amorphous In-Ga mixed oxide with a molar In-to-Ga ratio of 2:1, O atom (neighbours Ga at 1.82 Å (which has 5 O), Ga at 1.91 Å (6 O), In at 2.15 Å (6 O)), quenched, defect-free, sample ID 3, 1 eV broadening applied, energy calibrant: measured ZnO peak / r2SCAN with a full core hole (remark: such values missed their lab check; a learned potential made the glass) / O K-edge onset energy (σ = 0.25 Mb): 532.17 eV / absorption-weighted mean photon energy ⟨E⟩ at the O K edge from 528 to 548 eV: 539.09 eV / O K-edge XAS peak position (1st of 2 peaks): 534.9 eV / O K-edge photoabsorption peak location (no. 2 of 2): 539.6 eV
monoclinic zirconium dioxide, V_O, three-coordinate O site, charge state q = 0, isotropic average / HSE06 (partly with r2SCAN force constants) + T-matrix and Boltzmann transport (remark: the same calculation in r2SCAN missed its lab check; the change in the bonds probably reaches beyond the atoms calculated; the host's anharmonic force constants fit less well than usual; a lower structure may have been missed; this charge state may not be the stable one) / defect density threshold for 10% suppression of κ$_{ph}$ at T = 300 K: 1e+20 cm^-3
Zr (zirconium) (space group P6$_3$/mmc, No. 194), C–vacancy complex, 6 Zr in the C coordination shell, counting the energy to form the vacancy, C chemical potential set by diamond / PBEsol on rescaled r2SCAN geometries (remark: not checked against measurements; a site further from the vacancy may bind it more) / heat of solution without zero-point correction: 0.55 eV
excess chlorine atom in a-W$_{64}$B$_{20}$N$_{16}$, in one cell, at the highest saddle of the easiest endless path, with nearby atoms W 2.22, W 2.27, W 2.31, W 2.44, N 2.53, N 2.55, W 2.57 Å away, without zero-point energy / PBEsol on rescaled r2SCAN geometries (remark: not checked against measurements; an unconverged hop may be higher; for H in metallic glasses such barriers are mostly above the measured ones; a learned potential made the glass) / permeation activation energy E$_P$ per atom with respect to Cl$_2$ gas: 5.31 eV
amorphous mixed oxide of indium, gallium and zinc in the atomic proportions 3:2:1, O atom (bonded to 2 In and 2 Zn; 2.51 Å from the defect) at interstitial H (charge -1; as H on metal; nearest metals Zn at 1.8 Å, In at 1.9 Å, Ga at 2.6 Å, Ga at 3.0 Å and In at 3.0 Å) / r2SCAN meta-GGA (remark: such values missed their lab check; a learned potential made the glass; usually not the lowest form at this charge) / ¹⁷O quadrupolar coupling constant C_Q: -2.51 MHz / EFG asymmetry parameter η: 0.25
O/Cu(111) at a coverage of 4.6 atoms/nm², recoil ejection of Cu from the surface, θ = 0° kick along the outward normal to Cu, 6.947 eV, anchored by 9 Cu-Cu and 1 Cu-O bonds, 1.10 Å below the highest atom, 0.66 nm² cell, 0 K, single trajectory / r2SCAN molecular dynamics / kinetic energy of Cu along the surface normal at t = 13.01 fs: 6.15 eV / kinetic energy of Cu along the surface normal at t = 23.59 fs: 5.52 eV / kinetic energy of Cu along the surface normal at t = 36.99 fs: 4.81 eV / kinetic energy of Cu along the surface normal at t = 49.1 fs: 4.04 eV / kinetic energy of Cu along the surface normal at t = 65.36 fs: 3.09 eV / kinetic energy of Cu along the surface normal at t = 83.3 fs: 2.26 eV
CH$_3$OH* → CH$_3$O* + H* on ethylbenzene-precovered Mo(321) (1.2 molecules/nm²), 1.67 nm² cell, PhEt: ethylbenzene / rev-vdW-DF2 (remark: this method missed its lab check on clean surfaces' barriers; the clean surface's cell may differ in width) / E$_{TS}$(covered) − E$_{TS}$(clean), both relative to the gas phase: 0.08 eV
bare Al(111), ordered monolayer of the alkyne C14H26 (R-C≡CH → RCC* + ½ H2, R = dodecyl), 4.15 molecules per nm², 2 per cell / rev-vdW-DF2 (remark: this kind of calculation missed its lab check; such changes were mostly too negative; a thicker slab binds a little more weakly) / WF shift vs. uncoated substrate: -1.39 eV
initially bare amorphous InGaZnO4, then modified (added HBr: 3.4 per nm²), recoil ejection of Br from the surface, kick along the outward normal to the Br atom, which has 1 Br-In bond to the surface and is outermost, 1.16 nm² cell at 0 K / r2SCAN meta-GGA (remark: a learned potential made the glass) / bond length d_Br–In to the substrate before the impulse: 2.54 Å / net atomic charge from Bader analysis of the Br atom about to be kicked: -0.59 e / mean partial charge from Bader analysis on the indium attached to it before momentum transfer: 1.84 e
interstitial H in amorphous Sn-Zn oxide (Sn:Zn = 1:2), 154-atom sample no. 6, Fermi level at the conduction band minimum, against ½H2 / DD-PBE0 (remark: a learned potential made the glass; not checked against measurements) / min. E$_f$ over sites (charge state +1): -0.61 eV / E$_{form}$ at the most stable site (q = -1, hydride only for q = -1): 0.11 eV / defect formation energy at the lowest-energy site (q = -1, OH beside two trapped electrons): -0.30 eV
amorphous HfO$_2$ with 6.7 OH per nm², then with OH replaced by F at 5.0 per nm², recoil ejection of HfF from the surface, Hf at z$_{top}$ − 4.36 Å (z$_{top}$ = highest atom), HfF kicked as one unit along the outward normal with its shared ligands, bonded to the surface via 5 Hf-O and 1 F-Hf, A = 1.19 nm², T = 0 K, 26.71 eV recoil, single trajectory, fragment = kicked atoms + ligands that went with them − any that came off / r2SCAN molecular dynamics (remark: may be off, as the trajectory didn't conserve energy well; a learned potential made the glass) / drag-back force on the escaping fragment at 10.3 fs: 5.27 eV/Å / drag-back force on the escaping fragment at 20.8 fs: 5.99 eV/Å / drag-back force on the escaping fragment at 32.8 fs: 7.70 eV/Å / drag-back force on the escaping fragment at 44.8 fs: 9.50 eV/Å / drag-back force on the escaping fragment at 58.3 fs: 6.27 eV/Å / drag-back force on the escaping fragment at 76.3 fs: 3.55 eV/Å
GaAs (gallium arsenide) (space group F$\bar{4}$3m, No. 216), N substituting for As at the Ga core of a 90° Shockley partial, Burgers vector 1/6⟨112⟩, line along ⟨110⟩, glide plane (111), core structure: glide set, with the double-period reconstruction, one defect per 16.0 Å of line / dielectric-dependent r2SCAN hybrid on r2SCAN geometries (remark: the same calculation in r2SCAN missed its lab check in Si) / segregation energy to the dislocation for charge state 0, sign chosen so that positive means attraction: 0.62 eV